Computed values

Compound & Theory & Remark & Energy barrier for migration along [1-10] of the pair formed by Ag on a Rh site and a Rh vacancy [eV] & Energy barrier for migration along [33-2] of the pair formed by Ag on a Rh site and a Rh vacancy [eV] \\
\hline
Ag grain-boundary diffusion in the Σ = 11 (113)[1-10] symmetric tilt GB of FCC Rh & GGA-PBEsol & the same calculation in r2SCAN missed its lab check & 1.31 & 2.19 \\